the reaction SiO* → O* + Si* on Mo(110) precovered with 16.9 Si per nm², 1.12 nm² cell
functional: r²SCAN+rVV10//rev-vdW-DF2
remark: not checked against measurements; the surface itself rearranges; the layer rearranges into a higher form than its reference, and a lower one may exist
reaction energy E$_{rxn}$, non-interacting separate adsorbates: -0.13 eV

the reaction CH2CHCCH* → CHCHCCH* + H* on Ru(10-11)
functional: rev-vdW-DF2
remark: not checked against measurements
reaction energy E$_{rxn}$, non-interacting separate adsorbates: -0.42 eV